Computed values

formula, space group, functional, result
EuZnIn, Imm2, r2SCAN, volume per atom 25.1 Å³/atom
Cu3Au4Ru, "Pmmm, orthorhombic", HISS, DOS near EF (about ±0.2 eV) 0.246 states/eV per atom